When interstitial hafnium in tetragonal Hf$_2$Ba$_3$O$_7$ in I4/mmm, no. 139 (growth conditions most conducive to defect formation) is calculated with r2SCAN with HSE06 band edges, the defect formation energy at mid-gap is 0.89 eV.
When Al on Hf's site in Ba4Hf3O10 in I4/mmm (site 4e at 0 0 0.14, in the growth that favours it most) is calculated with r2SCAN with HSE06 band edges, the defect formation energy at mid-gap is 0.08 eV.
We ran r2SCAN with HSE06 band edges on interstitial scandium in perovskite ScLaO$_3$ (growth conditions most conducive to defect formation) and found that its defect formation energy at mid-gap is 0.57 eV.
We ran r2SCAN with HSE06 band edges on magnesium-site vanadium in tetragonal ZnCdMg$_6$O$_8$ in P4/mmm, no. 123 (1b lattice site, (x, y, z) = (0, 0, 0.5), growth limit where this defect forms most easily) and found that its defect formation energy at mid-gap is 1.01 eV.
When oxygen-site chlorine in GaInO$_3$ II (4f site at (1/3, 2/3, 0.09), at the chemical potential limit minimizing the defect formation energy) is calculated with r2SCAN with HSE06 band edges (remark: further charges may be stable), the defect formation energy at mid-gap is 0.67 eV.
When interstitial Ta in M'-LuTaO4 in P2/c (in the growth that favours it most) is calculated with r2SCAN with HSE06 band edges, the defect formation energy at mid-gap is 1.12 eV.
We ran r2SCAN with HSE06 band edges on interstitial barium in tetragonal Ag$_2$BaO$_2$ in I4$_1$/amd, no. 141 (atomic chemical potentials pinned by the products of host decomposition) (remark: further charges may be stable) and found that its defect formation energy at mid-gap is 2.36 eV.
When the potassium interstitial in ZB GaAs (growth conditions most conducive to defect formation) is calculated with r2SCAN with HSE06 band edges, the defect formation energy at mid-gap is 3.26 eV.
We ran r2SCAN with HSE06 band edges on interstitial fluorine in orthorhombic MgSrF$_4$ in Cmc2$_1$, no. 36 (growth conditions most conducive to defect formation) and found that its defect formation energy at mid-gap is -0.38 eV.
When Mn on Ga's site in AgCd2GaS4 in Pmn21 (in the growth that favours it most) is calculated with r2SCAN with HSE06 band edges, the defect formation energy at mid-gap is 0.58 eV.
We ran r2SCAN with HSE06 band edges on barium-site potassium in double perovskite TaInBa$_2$O$_6$ (growth conditions most conducive to defect formation) and found that its defect formation energy at mid-gap is -0.75 eV.
When molybdenum-site niobium in triclinic MoNdO$_4$Br in P$\bar{1}$, no. 2 (2i site, fractional coordinates 0.27, 0.59, 0.63, growth regime where this defect forms most readily) is calculated with r2SCAN with HSE06 band edges (remark: further charges may be stable), the defect formation energy at mid-gap is 1.49 eV.
We ran r2SCAN with HSE06 band edges on indium-site magnesium in monoclinic InN$_3$O$_9$ in Cc, no. 9 (atomic chemical potentials pinned by the products of host decomposition) (remark: further charges may be stable) and found that its defect formation energy at mid-gap is 0.49 eV.
We ran r2SCAN+rVV10 with HSE06 band edges on N on Se's site in La4N2Se3 in C2/c (site 4e at 0 0.4 0.25, in the growth that favours it most) and found that its defect formation energy at mid-gap is 1.71 eV.
We ran r2SCAN with HSE06 band edges on barium-site lanthanum in trigonal NbBaSbO$_6$ in P$\bar{3}$1c, no. 163 (growth conditions most conducive to defect formation) and found that its defect formation energy at mid-gap is -0.53 eV.
When vanadium-site molybdenum in rhombohedral BaZn$_3$V$_2$O$_{10}$H$_2$ in R$\bar{3}$m, no. 166 (growth conditions most conducive to defect formation) is calculated with r2SCAN with HSE06 band edges (remark: further charges may be stable; By its imaginary polar vibration the perfect crystal would distort at 0 K, and these numbers are for the undistorted form), the defect formation energy at mid-gap is -0.09 eV.
We ran r2SCAN with HSE06 band edges on nitrogen-site oxygen in tetragonal Mg$_3$CaSiN$_4$ in I4$_1$/a, no. 88 (Wyckoff site 16f, x = 0.09, y = 0.42, z = 0.18, optimal growth conditions for forming this defect) and found that its defect formation energy at mid-gap is 0.38 eV.
We ran r2SCAN with HSE06 band edges on Ni on Mg's site in MgSb2O4 in P42/mbc (in the growth that favours it most) and found that its defect formation energy at mid-gap is 0.00 eV.
When oxygen-site fluorine in paratellurite (TeO$_2$) (growth conditions most conducive to defect formation) is calculated with r2SCAN with HSE06 band edges, the defect formation energy at mid-gap is 0.40 eV.
When interstitial germanium in γ-Ge$_3$N$_4$ in Fd$\bar{3}$m, no. 227 (atomic chemical potentials pinned by the products of host decomposition) is calculated with r2SCAN with HSE06 band edges (remark: further charges may be stable), the defect formation energy at mid-gap is 6.52 eV.
When interstitial molybdenum in tetragonal MoSrO$_4$ (growth conditions most conducive to defect formation) is calculated with r2SCAN with HSE06 band edges (remark: further charges may be stable), the defect formation energy at mid-gap is 1.19 eV.
When a titanium-on-hafnium antisite in triclinic ordered Hf$_{0.5}$Ti$_{0.5}$O$_2$ in P$\bar{1}$, no. 2 (growth conditions most conducive to defect formation) is calculated with r2SCAN with HSE06 band edges, the defect formation energy at mid-gap is 0.44 eV.
When zinc-site aluminum in orthorhombic ZnCa$_2$O$_3$ in Cmc2$_1$, no. 36 (growth conditions most conducive to defect formation) is calculated with r2SCAN with HSE06 band edges, the defect formation energy at mid-gap is -0.66 eV.
When oxygen-site chlorine in cubic W$_2$HfO$_8$ in P2$_1$3, no. 198 (4a position (0.48, 0.48, 0.48), optimal growth conditions for forming this defect) is calculated with r2SCAN with HSE06 band edges (remark: further charges may be stable), the defect formation energy at mid-gap is -0.19 eV.